Computed values

Compound & Space group & Theory & Remark & Result \\
\hline
perovskite bismuth indate & Pna2$_{1}$ & phonons at Γ and the response to a field (r2SCAN) & - & ε$_{static}$ as supplied to AMSET 45.1; effective energy of the polar optical phonons 54 meV \\
CdAlSbTe & R3m & Boltzmann equation in r2SCAN & - & proportion of κ$_{L}$ due to wave-like phonon tunnelling at 300 K (Boltzmann equation, r2SCAN) 0.50 %; ratio of κ$_{L}$ in the most conductive direction to that in the least conductive at 300 K (Boltzmann transport, r²SCAN) 1.40; lowest directional κ$_{L}$ at 300 K (r2SCAN, phonon BTE) 7.02 W/m·K; mean fractional phonon linewidth at T = 300 K from r²SCAN Boltzmann transport calculations 0.86 %; BTE-calculated mean phonon thermal conductivity κ$_{ph}$ at 300 K using the r²SCAN functional 8.89 W/m·K; direction-averaged κ$_{L}$ (r2SCAN, 300 K, 20 nm grains) 2.38 W/m·K \\
Li$_{2}$Ti$_{12}$O$_{25}$ & P1 & DFT-HSE06 & without LO-TO splitting & highest Γ-point phonon frequency 972 cm^-1 \\
Pr$_{3}$Hg$_{8}$ & R$\bar{3}$m & DFT-r2SCAN & 4f moments left out & net magnetization 0.0 μB per atom \\
Sr$_{2}$Hf$_{3}$O$_{8}$ & C2/m & PBE0, of the electrons alone, at long wavelengths & - & Δn 0.147; RI 1.830 \\
ordered CdSn$_{0.5}$Ge$_{0.5}$As$_{2}$ & I$\bar{4}$ & G0W0 from r2SCAN & - & G0W0 band narrowing at the Fermi level (r2SCAN starting point) -13 %; occupied bandwidth from G₀W₀ on top of r²SCAN 5.15 eV; quasiparticle renormalization factor Z at E$_{F}$ from G₀W₀ on top of r²SCAN 0.75 \\
RbAg2AsS4 & I222 & DFT-HSE06 & - & calculated smallest direct band-gap energy E$_{g}$,dir 1.72 eV \\
Na2VO3 & Pnma & DFT-r2SCAN & - & ΔH$_{f}$ -2.3 eV/atom \\